Calculated properties

compound & symmetry & functional & result \\
\hline
Fe5Al6 & Immm & r2SCAN & elastic constant C$_{11}$ 229 GPa; elastic constant C$_{12}$ 87.7 GPa; elastic constant C$_{13}$ 105 GPa; elastic constant C$_{22}$ 198 GPa; elastic constant C$_{23}$ 76.6 GPa; elastic constant C$_{33}$ 204 GPa \\
magnesium selenite (MgSeO$_3$) & Pnma & r2SCAN & elastic constant C$_{11}$ 122 GPa; elastic constant C$_{12}$ 27.4 GPa; elastic constant C$_{13}$ 19.6 GPa; elastic constant C$_{22}$ 215 GPa; elastic constant C$_{23}$ 77.5 GPa; elastic constant C$_{33}$ 175 GPa \\
rhombohedral sodium hexafluoroarsenate & R-3 & r2SCAN & elastic constant C$_{15}$ -6.5 GPa \\
PdPtTe4 & P2/m & r²SCAN+rVV10 & elastic constant C$_{11}$ 61.6 GPa; elastic constant C$_{12}$ 36.4 GPa; elastic constant C$_{13}$ 36.1 GPa; elastic constant C$_{22}$ 146 GPa; elastic constant C$_{23}$ 45.7 GPa; elastic constant C$_{33}$ 140 GPa \\
In$_3$TiSc$_{12}$ & P4/mmm & r2SCAN & elastic constant C$_{11}$ 101 GPa; elastic constant C$_{12}$ 43.4 GPa; elastic constant C$_{13}$ 48.0 GPa; elastic constant C$_{33}$ 100 GPa; elastic constant C$_{44}$ 51.8 GPa; elastic constant C$_{66}$ 51.3 GPa \\
SnGaV$_4$ & P4/mmm & r2SCAN & elastic constant C$_{11}$ 201 GPa; elastic constant C$_{12}$ 76.4 GPa; elastic constant C$_{13}$ 70.1 GPa; elastic constant C$_{33}$ 232 GPa; elastic constant C$_{44}$ 108 GPa; elastic constant C$_{66}$ 101 GPa \\
PuNpNa$_2$N$_4$ & P2/m & r2SCAN & elastic constant C$_{11}$ 102 GPa; elastic constant C$_{12}$ 46.5 GPa; elastic constant C$_{13}$ 42.7 GPa; elastic constant C$_{22}$ 267 GPa; elastic constant C$_{23}$ 91.9 GPa; elastic constant C$_{33}$ 260 GPa \\
BaGa2Ge2O8 & C2/c & r2SCAN & elastic constant C$_{11}$ 121 GPa; elastic constant C$_{12}$ 40.2 GPa; elastic constant C$_{13}$ 60.8 GPa; elastic constant C$_{22}$ 145 GPa; elastic constant C$_{23}$ 47.1 GPa; elastic constant C$_{33}$ 102 GPa \\
MoGa$_2$CaO$_6$ & C2/c & r²SCAN+U & elastic constant C$_{11}$ 222 GPa; elastic constant C$_{12}$ 120 GPa; elastic constant C$_{13}$ 115 GPa; elastic constant C$_{22}$ 217 GPa; elastic constant C$_{23}$ 117 GPa; elastic constant C$_{33}$ 288 GPa \\
orthorhombic NdPd2Si & Pnma, orthorhombic & r2SCAN & elastic constant C$_{11}$ 170 GPa; elastic constant C$_{12}$ 101 GPa; elastic constant C$_{13}$ 95.2 GPa; elastic constant C$_{22}$ 213 GPa; elastic constant C$_{23}$ 90.7 GPa; elastic constant C$_{33}$ 172 GPa \\
V$_6$FeSb$_3$O$_{24}$ & R3 & r²SCAN+U & elastic constant C$_{11}$ 75.9 GPa; elastic constant C$_{12}$ -0.7 GPa; elastic constant C$_{13}$ 23.9 GPa; elastic constant C$_{33}$ 58.3 GPa; elastic constant C$_{44}$ 28.7 GPa; elastic constant C$_{14}$ -3.7 GPa \\
Mg5Se4S & Immm & r2SCAN & elastic constant C$_{11}$ 135 GPa; elastic constant C$_{12}$ 38.3 GPa; elastic constant C$_{13}$ 32.9 GPa; elastic constant C$_{22}$ 129 GPa; elastic constant C$_{23}$ 38.5 GPa; elastic constant C$_{33}$ 134 GPa \\
In$_4$MgCa$_5$ & P4/mmm & r2SCAN & elastic constant C$_{11}$ 49.2 GPa; elastic constant C$_{12}$ 28.4 GPa; elastic constant C$_{13}$ 29.0 GPa; elastic constant C$_{33}$ 46.4 GPa; elastic constant C$_{44}$ 38.6 GPa; elastic constant C$_{66}$ 36.3 GPa \\
Y$_6$SiS$_5$ & C2/m & r2SCAN & elastic constant C$_{46}$ 25.6 GPa \\
C$_4$H$_{20}$FO$_4$P & I4$_1$/a & r²SCAN+rVV10 & elastic constant C$_{11}$ 26.2 GPa; elastic constant C$_{12}$ 15.8 GPa; elastic constant C$_{13}$ 14.5 GPa; elastic constant C$_{33}$ 28.3 GPa; elastic constant C$_{44}$ 7.7 GPa; elastic constant C$_{66}$ 9.5 GPa \\
RbSmSe2 & R-3m & r²SCAN+rVV10 & elastic constant C$_{11}$ 77.8 GPa; elastic constant C$_{12}$ 21.1 GPa; elastic constant C$_{13}$ 24.2 GPa; elastic constant C$_{33}$ 66.9 GPa; elastic constant C$_{44}$ 26.5 GPa; elastic constant C$_{14}$ 10.7 GPa \\